Computed values

Compound & Theory & Remark & d$_{min}$(Cl–Sc), adsorbate Cl to surface Sc [Å] \\
\hline
atomic Cl adsorbed on Sc/Si-terminated ScSi(010) (axes c < a < b) & rev-vdW-DF2 & the program warned about an electronic state & 2.62 \\